DFT (PBE) predicts that the (101) surface of Ca3Cu2O4Cl2 in I4/mmm, tetragonal (11.4 Å film) has a mean NN distance of 2.216 Å, a film thickness (nucleus to nucleus) of 11.25 Å and a shortest interatomic distance of 1.906 Å. DFT (PBEsol) predicts that the (100) surface of AlTaO4 in C2/m, monoclinic (5.8 Å film) has a mean NN distance of 1.841 Å, a film thickness (nucleus to nucleus) of 4.078 Å and a shortest interatomic distance of 1.790 Å. DFT (PBEsol) gives the (001) surface of rock-salt LaS (17.4 Å film) a mean NN distance of 2.846 Å, a film thickness (nucleus to nucleus) of 14.72 Å and a shortest interatomic distance of 2.755 Å. DFT (PBEsol) predicts that the (100) surface of Pb3Sn2SeTe4 in I4mm, tetragonal (4.5 Å film) has a mean NN distance of 2.940 Å, a film thickness (nucleus to nucleus) of 3.624 Å and a shortest interatomic distance of 2.829 Å. DFT (PBEsol) predicts that the (100) surface of Co2GeSi in P21 (4.5 Å film) has a mean NN distance of 2.318 Å, a film thickness (nucleus to nucleus) of 3.084 Å and a shortest interatomic distance of 2.273 Å. PBE+D3(BJ) gives a 2D form of NbO2 in P63/mmc, hexagonal (3 layers) a mean NN distance of 2.076 Å, an out-of-plane distance between the outermost atoms of 11.92 Å and a mean interlayer spacing ⟨d⟩ of 4.784 Å. DFT (PBE) gives the (100) surface of Ga2Al3P3As2 in Imm2, orthorhombic (5.9 Å film) a mean NN distance of 2.383 Å, a film thickness (nucleus to nucleus) of 4.485 Å and a shortest interatomic distance of 2.338 Å. PBE+D3(BJ) gives a sheet of Bi2Sb2SeTe5 in Pm (3 layers) a mean NN distance of 3.030 Å, an out-of-plane distance between the outermost atoms of 27.51 Å and a mean interlayer spacing ⟨d⟩ of 10.03 Å. r2SCAN+D3(BJ) predicts that a 2D form of ordered Hf0.75Zr0.25Se2 in C2/m, monoclinic (1 layer) has a mean NN distance of 2.667 Å, an out-of-plane distance between the outermost atoms of 3.115 Å, a cell parameter a of 6.511 Å and a lattice parameter b of 7.538 Å. DFT (PBE) predicts that the (010) surface of In2GaAlAs4 in Cm, monoclinic (6.3 Å film) has a mean NN distance of 2.529 Å, a film thickness (nucleus to nucleus) of 4.825 Å and a shortest interatomic distance of 2.453 Å. DFT (PBEsol) gives the (11-20) surface of PbSnTe2 in R-3m (6.8 Å film) a mean NN distance of 3.076 Å, a film thickness (nucleus to nucleus) of 4.310 Å and a shortest interatomic distance of 3.048 Å. PBE+D3(BJ) predicts that a sheet of 1T-PtSe2 in P-3m1 (3 layers) has a mean NN distance of 2.520 Å, an out-of-plane distance between the outermost atoms of 12.41 Å and a mean interlayer spacing ⟨d⟩ of 4.899 Å. DFT (PBEsol) gives the (11-20) surface of CuAgBr2 in R3m, rhombohedral (8.1 Å film) a mean NN distance of 2.453 Å, a film thickness (nucleus to nucleus) of 6.517 Å and a shortest interatomic distance of 2.305 Å. DFT (PBEsol) gives a slab model of the (11-20) surface of CrB2 (about 7 Å thick, with V for the outermost Cr) a mean NN distance of 1.867 Å, an out-of-plane distance between the outermost atoms of 6.022 Å and a nearest-neighbor distance between a substituted site and the rest of the film of 2.163 Å. DFT (PBEsol) predicts that the (110) surface of CdGeP2 chalcopyrite (10.1 Å film) has a mean NN distance of 2.361 Å, a film thickness (nucleus to nucleus) of 9.064 Å and a shortest interatomic distance of 2.230 Å. DFT (PBEsol) gives the (100) surface of ordered GaP0.5As0.5 in P-4m2, tetragonal (5.9 Å film) a mean NN distance of 2.380 Å, a film thickness (nucleus to nucleus) of 4.492 Å and a shortest interatomic distance of 2.340 Å. DFT (PBEsol) predicts that the (010) surface of CdCuGe in Ima2 (9.5 Å film) has a mean NN distance of 2.529 Å, a film thickness (nucleus to nucleus) of 8.222 Å and a shortest interatomic distance of 2.410 Å. DFT (PBEsol) predicts that the (001) surface of B20 RuSi (9.4 Å film) has a mean NN distance of 2.398 Å, a film thickness (nucleus to nucleus) of 7.744 Å and a shortest interatomic distance of 2.376 Å. DFT (PBEsol) gives the (001) surface of MoCrSi2 in P21, monoclinic (4.7 Å film) (remark: doubtful) a mean NN distance of 2.331 Å, a film thickness (nucleus to nucleus) of 3.020 Å and a shortest interatomic distance of 2.236 Å. DFT (r2SCAN) gives the (11-20) surface of Ge2SiC in P3m1, trigonal (3.5 Å film) a mean NN distance of 1.970 Å, a film thickness (nucleus to nucleus) of 2.723 Å and a shortest interatomic distance of 1.842 Å. DFT (PBEsol) predicts that the (11-20) surface of Si2CGe in P3m1 (5.2 Å film) has a mean NN distance of 2.054 Å, a film thickness (nucleus to nucleus) of 4.656 Å and a shortest interatomic distance of 1.792 Å. DFT (PBE) predicts that the (11-20) surface of PbSnSe2 in R-3m, rhombohedral (8.7 Å film) has a mean NN distance of 2.813 Å, a film thickness (nucleus to nucleus) of 6.566 Å and a shortest interatomic distance of 2.781 Å. DFT (PBE) gives the (010) surface of LiZrNbCu in Pmm2, orthorhombic (6.5 Å film) a mean NN distance of 2.658 Å, a film thickness (nucleus to nucleus) of 5.196 Å and a shortest interatomic distance of 2.460 Å. DFT (PBE) gives the (11-20) surface of Cd2Zn3S4Te in R3m (4.1 Å film) a mean NN distance of 2.349 Å, a film thickness (nucleus to nucleus) of 3.324 Å and a shortest interatomic distance of 2.263 Å.